Simulation summary

r2SCAN+rVV10 predicts that Ba8Bi4OF2 in I4/mmm, tetragonal has an energy above hull of 7 meV/atom, a cohesive energy of 4.22 eV/atom, a density of 6.30 g/cm³ and a formation energy with spin-orbit coupling of -2.035 eV/atom. r2SCAN predicts that V2Ni6Ru in C2/m, monoclinic has a net moment of 0.20 μB/atom. r2SCAN+rVV10 predicts that 1T-Sc2CCl2 in P-3m1 has an electron mass (in the ab plane) of 0.44 m_e and an electron mass (along c) of 3.1 m_e. r2SCAN+rVV10 gives cubic TlI an electron density of states mass of 0.84 m_e, an effective density of conduction states at 300 K of 1.9e+19 per cm³, a distance to the next conduction band of 0.00 eV, a hole mass of 0.57 m_e, a hole density of states mass of 3.4 m_e and an effective density of valence states at 300 K of 1.6e+20 per cm³. r2SCAN predicts that La2BiInO7 in Imma, orthorhombic has a quadrupole coupling size (In) of 199 MHz and a highest NQR line (In) of 31.1 MHz. r2SCAN+U predicts that CaNi2O4 in Pbcm, orthorhombic has a mean Bader charge (Ca) of 1.57 e, a mean Bader charge (Ni) of 1.43 e and a mean Bader charge (O) of -1.11 e. r2SCAN predicts that Ir6Ga3Sn2B2 in P-62m, hexagonal has a states at the Fermi level per eV per atom of its element (Ir 5d) of 0.30, a states at the Fermi level per eV per atom of its element (Ga 4s) of 0.029, a states at the Fermi level per eV per atom of its element (Ga 4p) of 0.14, a states at the Fermi level per eV per atom of its element (Sn 5s) of 0.029, a states at the Fermi level per eV per atom of its element (Sn 5p) of 0.18 and a states at the Fermi level per eV per atom of its element (B 2p) of 0.11. r2SCAN predicts that Na2SrCdF6 in P21/c has an energy above hull of 79 meV/atom, a cohesive energy of 4.15 eV/atom and a density of 3.97 g/cm³. r2SCAN gives MgRh2B2 in Fddd, orthorhombic a mean interband ε2 from 800 to 2500 nm of 26. r2SCAN gives Ag3Al5 in C2/m, monoclinic a bulk modulus of 98 GPa. r2SCAN gives Na2BaHfF8 in P2/m a hole mass (at 11° from c) of 0.94 m_e and a hole mass (at 11° from the normal to the bc plane) of 14 m_e. r2SCAN+rVV10 gives C12H4N2S2 in P-1 a bulk modulus of 13 GPa. r2SCAN+U shifted to the HSE06 gap predicts that CrGeWO6 in P42nm has a refractive index at 589 nm (across c) of 2.57 and a refractive index at 589 nm (along c) of 2.67. r2SCAN+U predicts that CrTiO4 in P2/c, monoclinic has a shear modulus of 107 GPa, a Young's modulus of 279 GPa, a Poisson ratio of 0.31, a density of 4.61 g/cm³, a hydrostatic bulk modulus of 240 GPa and a universal anisotropy index of 0.32. r2SCAN predicts that Nb12Ge3As in Pmmm, orthorhombic has a resistivity times mean free path along worst axis of 12.6 ×10⁻¹⁶ Ω m². r2SCAN predicts that Hf5Bi in Cmmm, orthorhombic has an energy of formation of -0.06 eV/atom. HSE06 gives C9H7NS in P212121, orthorhombic a calculated least direct gap of 3.73 eV and a calculated band gap with spin-orbit coupling of 3.73 eV. HSE06 predicts that Nb2CSeS in P3m1, trigonal has a calculated band gap of 0.00 eV. r2SCAN+rVV10 predicts that In2SiSeS2 in P-1 has a mean electron mass of 0.47 m_e. r2SCAN+rVV10 gives C13H10CuN2O6 in P-1, triclinic an electrons per atom (filled shells, N 2p) of 3.5, a band centre from the valence band top (filled shells, N 2p) of -5.17 eV, an electrons per atom (filled shells, H 1s) of 0.6, a band centre from the valence band top (filled shells, H 1s) of -6.46 eV, an electrons per atom (filled shells, Cu 3d) of 9.3 and a band centre from the valence band top (filled shells, Cu 3d) of -2.19 eV. HSE06 gives Ti3NSe3 in P21/m, monoclinic a calculated band gap of 0.00 eV. r2SCAN predicts that VNi8 in I4/mmm, tetragonal has an energy of formation of -0.09 eV/atom. HSE06 gives K2Al2H2O3 in C2/m, monoclinic a calculated least direct gap of 6.38 eV and a calculated band gap with spin-orbit coupling of 6.21 eV. r2SCAN gives YbB2O4Cl in P-1, triclinic an electrons per atom (filled shells, O 2p) of 4.9, a band centre from the valence band top (filled shells, O 2p) of -3.78 eV, an electrons per atom (filled shells, Cl 3p) of 5.4 and a band centre from the valence band top (filled shells, Cl 3p) of -1.36 eV.